* In$_2$CdGeAs$_4$ (I$\bar{4}$2m): MACE-MPA-0+D3(BJ) (machine-learned potential) elastic constant C44 30.05 GPa, Poisson's ratio (Hill average) 0.349, longitudinal speed of sound in a polycrystal 3.949 km/s, transverse speed of sound in a polycrystal 1.903 km/s, elastic Debye temperature 212.1 K
* ZnHf$_5$ (P4/mmm), neutral Hf vacancy defect (Vac$_{Hf}$) (site 2 of 3), 24-atom supercell: DFT (r2SCAN) mean outward shift of the defect site's first shell of neighbours -0.093 Å, largest shift of a host atom 0.320 Å
* Mo4Se3Te5 (Pm), neutral Mo vacancy (site 2 of 4), 24-atom cell: r2SCAN+rVV10 mean outward shift of the defect site's first shell of neighbours -0.036 Å, largest shift of a host atom 0.374 Å
* Ba2Cu3O5 (Cmmm): DFT (PBEsol) energy of formation -1.46 eV/atom
* Cd$_4$Mg$_2$SeTe$_5$ (Pmm2), neutral Mg vacancy defect (Vac$_{Mg}$) (site 1 of 2), 24 atoms per supercell, pure elements as reference: DFT (LDA) (remark: doubtful: it includes the strain energy of another functional's geometry) defect formation energy 4.17 eV
* Mg$_3$SSe$_2$ (010) surface (Cc), 6.2 Å thin film: DFT (PBEsol) calculated band gap 2.70 eV
* Ni$_2$As (Fm$\bar{3}$m), Fe incorporated on the Ni sublattice (Fe$_{Ni}$), 1 out of 16: DFT (LDA) (remark: doubtful: it includes the strain energy of another functional's geometry) substitution energy 0.20 eV
* Cd4HgSeTe4 (Imm2): Stillinger-Weber (force field) lowest optical phonon at the zone centre (negative if imaginary) 42.72 cm⁻¹
* Pt$_8$Co (100) surface (I4/mmm), 8.2 Å thin film: MACE-MPA-0 (machine-learned potential) surface energy 2.08 J/m2
* IrBaP (001) surface (Cmce), 3.8 Å thin film: DFT (PBEsol) ionization energy 4.57 eV
* AgKCl$_3$ (C2/c): DFT (r2SCAN) lattice constant a 15.69 Å, lattice constant b 4.271 Å, lattice constant c 9.854 Å, density 3.027 g/cm³, mean distance to the nearest neighbour 2.528 Å, β of the conventional cell 122.7 °
* NbVO5 (P21/m), (010) surface, 5.5 Å film: HISS calculated smallest direct gap 4.677 eV
* IrZr$_6$Sb$_2$ (P31m), neutral Zr self-interstitial (Zr$_{i}$), 27-atom supercell: r2SCAN+SOC density of states within about 0.4 eV of the Fermi level 0.690 states/eV per atom
* BaRhBiO6 (P312): BEEF-vdW (remark: doubtful: it includes the strain energy of another functional's geometry) energy of formation -1.32 eV/atom
* Y2NiAl8 (P4/mmm), neutral Al vacancy (site 2 of 3), 33-atom cell, from the pure elements: optB88-vdW (remark: doubtful: it includes the strain energy of another functional's geometry) defect formation energy 1.40 eV
* SnGe4Si9 (R3m), neutral Ge vacancy (next to 1 Ge and 3 Si), 42-atom cell, from the pure elements: SevenNet-0 (machine-learned potential) defect formation energy 1.11 eV
* HfMoN (P4/nmm), C substituting for N, 1 in 8: PBEsol+U density of states within about 0.4 eV of the Fermi level 0.420 states/eV per atom
* Ga$_3$InSb$_4$ (R3m): DFT (PBEsol) lattice constant a 4.395 Å, lattice constant c 86.20 Å
* In$_2$AgBa$_2$ (010) surface (C2/m), 5.2 Å thin film: DFT (r2SCAN) density of states within about 0.2 eV of the Fermi level 0.773 states/eV per atom
* Al$_2$SSe$_2$ (I4$_1$md), As incorporated on the S sublattice (As$_{S}$), 1 out of 6: DFT (PBEsol) (remark: doubtful) calculated widest gap near the Fermi level 1.416 eV
* HfSHBr (R3m), sheet, 1 layer: MACE-MPA-0+D3(BJ) (machine-learned potential) cleavage energy 0.39 J/m2
* Cu$_2$SrO$_2$ (I4$_1$/amd), Sc incorporated on the Cu sublattice (Sc$_{Cu}$), 1 out of 12: DFT (PBEsol) substitution energy -1.09 eV
* GaSeF (Pnnm), 2D form, 2 ML: PBEsol+D3(BJ) electron affinity 4.74 eV
* In5GaP3As3 (Pm), neutral Ga interstitial, 24-atom cell: vdW-DF-cx calculated gap between filled and empty levels 0.000 eV